First-principles data

Within hybrid DFT (HSE06), Ta2Mo3 (space group Fmmm) is found to have a N(E) within ~0.2 eV of EF of 0.489 states/eV per atom. ScGe (space group Cmcm) ([001]–[100] shear strain: +4.5%) was studied in GAM, where its N(E) within ~0.2 eV of EF equals 0.496 states/eV per atom, its ⟨vF⟩ equals 4.943 10⁵ m/s, its E_strained − E_unstrained equals 16.91 meV atom⁻¹ and its shear stress τ equals 6.267 GPa. Within MS-PBEl, V2TiSiC4 (space group P3m1) (uniaxial strain ε = +2.25% along [0001]) is found to have a N(E) within ~0.2 eV of EF of 0.473 states/eV per atom, an E_strained − E_unstrained of 4.486 meV atom⁻¹ and an axial stress under uniaxial loading (tensile positive) of 5.431 GPa. VPd3Au2 (space group Cmmm) (on the lattice of TiPd3Au2) was studied in optB86b-vdW, where its N(E) within ~0.2 eV of EF equals 0.957 states/eV per atom, its spin polarization around the Fermi energy equals 50.29 % and its maximum site-projected spin moment equals 1.503 μ_B. TiTaCu (space group P4/nmm) (pressurized to 9 GPa) was studied in r2SCAN+SOC, where its N(E) within ~0.2 eV of EF equals 0.873 states/eV per atom. Within hybrid DFT (HSE06), FePd2Cu (space group P4/mmm) (ε = +1.5% along [001], all other strain components zero) (remark: doubtful: the cells may be in different spin or electronic states, so their differences needn't come from the stated change) is found to have a N(E) within ~0.2 eV of EF of 0.267 states/eV per atom, a spin polarization around the Fermi energy of -22.90 %, a maximum site-projected spin moment of 3.562 μ_B and an axial stress under uniaxial loading (tensile positive) of 2.312 GPa. CaMn2As2 (space group P-3m1) was studied in DFT (LDA) (remark: not the ground state), where its N(E) within ~0.2 eV of EF equals 1.435 states/eV per atom, its spin polarization around the Fermi energy equals -34.47 % and its maximum site-projected spin moment equals 3.615 μ_B. Within HISS, TaWGe2Si2 (space group C2/m) is found to have a N(E) within ~0.2 eV of EF of 0.192 states/eV per atom. Within HISS, MnSn (space group P213) (on the lattice of MnGe) is found to have a N(E) within ~0.2 eV of EF of 0.458 states/eV per atom, a spin polarization around the Fermi energy of -30.69 % and a maximum site-projected spin moment of 4.026 μ_B. CaZrIr2 (space group P4/mmm) was studied in PBEsol+SOC (remark: doubtful), where its N(E) within ~0.2 eV of EF equals 0.407 states/eV per atom. RhZn2Ga (space group P4/mmm) (on the lattice of RhCu2Ga) was studied in DFT (r2SCAN), where its N(E) within ~0.2 eV of EF equals 0.336 states/eV per atom, its ⟨vF⟩ equals 8.649 10⁵ m/s, its direction-averaged Drude plasma frequency equals 7.568 eV, its ωp (basal plane) equals 7.637 eV, its Drude ħω_p (c-axis component) equals 7.429 eV and its orientation-averaged ρλ product equals 7.939 10⁻¹⁶ Ω m². Ca2PtP (space group Amm2) was studied in SCAN, where its N(E) within ~0.2 eV of EF equals 0.563 states/eV per atom and its ⟨vF⟩ equals 3.096 10⁵ m/s. TiIrCoAl (space group F-43m) was studied in TPSS, where its N(E) within ~0.2 eV of EF equals 0.316 states/eV per atom, its ⟨vF⟩ equals 3.867 10⁵ m/s, its spin polarization around the Fermi energy equals 99.72 % and its maximum site-projected spin moment equals 1.021 μ_B. Within DFT (LDA), Ti2N2S (space group P-3m1) is found to have a N(E) within ~0.2 eV of EF of 0.061 states/eV per atom. Within DFT (LDA), NbMnIrNi (space group Pmmm) is found to have a N(E) within ~0.2 eV of EF of 0.968 states/eV per atom, a ⟨vF⟩ of 3.004 10⁵ m/s, a spin polarization around the Fermi energy of 0.42 % and a maximum site-projected spin moment of 2.119 μ_B. Within v2-sregTM, InBiO2 (space group P6_3/mmc) is found to have a N(E) within ~0.2 eV of EF of 0.141 states/eV per atom. LaCuSi (space group P-6m2) (on the lattice of LaZnSi) was studied in DFT (r2SCAN) (remark: doubtful: the cells may be in different spin or electronic states, so their differences needn't come from the stated change), where its N(E) within ~0.2 eV of EF equals 0.630 states/eV per atom, its ⟨vF⟩ equals 2.650 10⁵ m/s, its direction-averaged Drude plasma frequency equals 2.736 eV, its ωp (basal plane) equals 3.109 eV, its Drude ħω_p (c-axis component) equals 1.768 eV and its orientation-averaged ρλ product equals 23.94 10⁻¹⁶ Ω m². Zr2IrNi3 (space group R-3m) was studied in DFT (r2SCAN), where its N(E) within ~0.2 eV of EF equals 0.806 states/eV per atom. Within DFT (LDA), Nb2Ru (space group P-3m1) is found to have a N(E) within ~0.2 eV of EF of 0.497 states/eV per atom. Within DFT (PBEsol), HfAuCuZn (space group F-43m) is found to have a N(E) within ~0.2 eV of EF of 0.356 states/eV per atom, a ⟨vF⟩ of 5.984 10⁵ m/s, a polycrystalline shear modulus in the Voigt-Reuss-Hill approximation of 24.36 GPa, an isotropic Young's modulus in the Voigt–Reuss–Hill (VRH) scheme of 69.38 GPa, an elastic stiffness c11 of 161.9 GPa and an elastic stiffness c12 of 146.9 GPa. CdSc2O (space group R3m) (in the MgSc2O lattice) was studied in HSE03, where its N(E) within ~0.2 eV of EF equals 0.533 states/eV per atom and its ⟨vF⟩ equals 3.560 10⁵ m/s. GaGe (space group Cm) was studied in DFT (r2SCAN), where its N(E) within ~0.2 eV of EF equals 0.221 states/eV per atom and its ⟨vF⟩ equals 10.18 10⁵ m/s. Within hybrid DFT (HSE06), Ta2V3 (space group Fmmm) (pressurized to 4 GPa) is found to have a N(E) within ~0.2 eV of EF of 0.949 states/eV per atom. Within hybrid DFT (HSE06), Co5Li (space group P4/mmm) is found to have a N(E) within ~0.2 eV of EF of 0.475 states/eV per atom, a spin polarization around the Fermi energy of -56.61 % and a maximum site-projected spin moment of 2.066 μ_B.